Calculated properties

bodieite (Bi2(SO4)(TeO3)2), negative charge carriers (e⁻) by HSE06 + spin-orbit coupling => Seebeck coefficient at 600 K (doping 1e+18 per cm³) -736 μV/K, Seebeck coefficient at 600 K (doping 1e+19 per cm³) -538 μV/K, Seebeck coefficient at 600 K (doping 1e+20 per cm³) -340 μV/K, Seebeck coefficient at 600 K (doping 1e+21 per cm³) -146 μV/K